Compound, Space group, Theory, Calculated band gap [eV]
ScBO₃, C2/c, HSE06, 6.42